Calculated properties

Formula; Space group; Case; Theory; Remark; Result
hydrogen-covered AlN(0001); -; neutral P atom on N's site, top layer 75% H-covered, surface cell of 1.00 nm²; r2SCAN+rVV10; "this method missed its lab check; includes a rearrangement of the surface"; segregation energy from the sixth atomic layer to the second atomic layer (negative if favourable) -2.21 eV
O vacancy with added 2 H near the interface of amorphous Al2O3 on SnO(001); -; 1.1 Å deep in a-Al2O3, measured from interface 1; HSE06+D3(BJ); "one site in one model; shallow levels aren't counted"; thermodynamically stable charge state for all Fermi levels in the SnO gap 0.00 e
isolated slab with 6 metal-atom layers built from bulk P21/c HfO2 in the (-111) orientation; -; bare, defects per 44 Å²: 2 In on Hf and 1 V_O, dopant position: cation layer 2 (surface = 1); one-shot HSE06 on r2SCAN+rVV10 orbitals and geometries; "not checked against measurements; includes a move of the O vacancy to the surface; the k-mesh can miss a band edge"; "ionisation energy I for the face near the dopant sites 6.78 eV; electron affinity χ on the dopant side 2.40 eV"
interstitial H near the interface of nitrided SiO2 on Si0.75Ge0.25(110) strained to Si; -; host a-SiO2, depth from interface 2: 5.1 Å, bonded neighbors: 1 O at q = +1, 1 Si at q = -1; HSE06; "one site in one model; its depth differs with its charge; this method missed its lab check; includes rebonding"; ΔQ (+1/-1) 8.6 amu^½ Å
MFM capacitor at V = 0 (film: Pca21 ZrO2 (001), both electrodes: HfN (111) with N termination); -; abrupt monodomain MFM stack, ferroelectric of 8 cation layers, rs-HfN strained to its lattice, P with respect to cubic fluorite; HSE06 band edges on the r2SCAN+rVV10 line-up; "this method missed its lab check; an electrode reconstructed"; "n-type Schottky barrier with polarisation pointing away from the interface 2.40 eV; electron Schottky barrier height with polarization pointing toward the interface 2.46 eV; hole SBH at the interface on the tail side of the polarization vector 3.15 eV; p-type Schottky barrier with polarisation pointing towards the interface 3.09 eV"
F on O's site in amorphous In-Zn oxide (In:Zn = 1:5); -; mean over sites; r2SCAN + transition-state theory; "a learned potential made the glass; not checked against measurements; a lower hop is often missed; one hop doesn't show how mobile it is"; "log10 k_hop for F relocating by its lowest-barrier hop, k in s⁻¹, q = +1, 100 °C -8.2; log10 k_hop for F relocating by its lowest-barrier hop, k in s⁻¹, q = +1, 250 °C -2.2; log10 k_hop for F relocating by its lowest-barrier hop, k in s⁻¹, q = +1, 400 °C 1.2"
platinum silicide; No. 62; cleavage along the (011) plane, MnP structure, setting with c > a > b, interlayer spacing 1.03 Å at the cut, Si termination on both surfaces; PBEsol on rescaled r2SCAN geometries; "not checked against measurements; in r2SCAN the structure is unstable, or nearly so, even before it's strained"; "work of cleavage into two relaxed (1×1) surfaces 2.70 J m-2; rigid W_sep (both faces together, unrelaxed) 3.06 J m-2; critical stress σ_c for rigid cleavage, estimated at the r²SCAN peak-stress opening 24.2 GPa"
the reaction cyclo[C(C(CH)(CH3))CHCHC(CH3)(O)CHCH]* + O* → cyclo[C(C(CH)(CH3))CCHC(CH3)(O)CHCH]* + OH* on Ru(10-11); -; -; RPBE//rev-vdW-DF2; -; barrier height from the separately adsorbed reactants 1.80 eV
gallium nitride; No. 216; under [111] uniaxial tensile stress; r2SCAN; -; "stored elastic energy at 13.6% elongation 202.4 meV atom⁻¹; stored elastic energy at 15% elongation 235.7 meV atom⁻¹; stored elastic energy at 17.5% elongation 289.9 meV atom⁻¹"
gaseous CoF(iPr-amd)⁻; -; triplet, anion of: (N,N'-diisopropylacetamidinato)fluorocobalt; ωB97X-D3(BJ); -; "Co–F separation 1.842 angstrom; shortest center-to-ligand Co-N distance 1.955 angstrom; longest Co–N distance from the central atom to a ligand 2.633 angstrom; smallest angle between Co–F and Co–N bonds at the same Co atom 131 degrees; θ_max(F–Co–N) 173 degrees; bond angle ∠(N–Co–N) 57 degrees"
amorphous indium-gallium oxide (2:1 In:Ga); -; "O atom (bonded to 2 In and 1 Ga; 3.35 Å from the defect) at two interstitial H from a split H2 (charge 0; as one H on metal and a hydroxyl; the metals nearest to either H are In at 1.8 Å, Ga at 2.6 Å, In at 2.7 Å, In at 2.7 Å and In at 2.8 Å)"; r2SCAN; "such values missed their lab check; a learned potential made the glass"; "electric quadrupole coupling constant C_Q of the O-17 nucleus 3.48 MHz; EFG tensor asymmetry 0.30"
interstitial O near the monoclinic HfO2(001)/amorphous SiO2 interface; -; 2.1 Å into the monoclinic HfO2 from interface 1, bonded to 1 O at charge +2, bonded to 1 Hf + 2 Si at charge -2; r2SCAN; "one site in one model; shallow levels aren't counted; includes a wider rearrangement of the stack; the defect moves or rebonds away from this site; its depth differs with its charge"; "most stable charge state for E_F at the valence band maximum of monoclinic HfO2 2 e; lowest-formation-energy charge state for E_F at the conduction band edge of m-HfO2 -2 e"